First-principles data

Within r²SCAN, Pb4HgSe3Te2 (R3m) is found to have a volume of 30.2 Å³/atom.
Ba2Al4Si3Sn (#115) was studied in GGA-PBEsol, where its room-temperature resistivity equals 22.0 micro-ohm cm.
Within HSEsol, the vanadium selenide V3Se2 (#139) is found to have a D(E) averaged from about 0.2 eV below to about 0.2 eV above E_F of 0.379 states/eV per atom.
Cd2PbSTe2 (#156) was studied in HISS, where its theoretical VBM–CBM gap equals 1.31 eV.
Within GGA-PBEsol, the cesium silver selenide CsAgSe (#129) is found to have a lowest q = 0 optical phonon frequency ν_opt (minus sign if imaginary) of 22.14 cm⁻¹.
the barium strontium iron oxide BaSrFe2O6 (#225) was studied in r²SCAN, where its formation energy equals -2.25 eV/atom.
Within BEEF-vdW, intermetallic Au3Cu5 (#65) is found to have a volume of 14.8 Å³/atom.
SrAgI5Br (#1) was studied in SOGGA, where its formation energy equals -0.88 eV/atom.